Compound; Symmetry; Method; Mean atomic volume [Å³/atom]
TaMo3Au2; #38; r2SCAN meta-GGA; 16.5